Simulation summary

tetragonal spinel Mn3O4 by rev-vdW-DF2 -> C33 146 GPa, C44 42.8 GPa, C66 25.6 GPa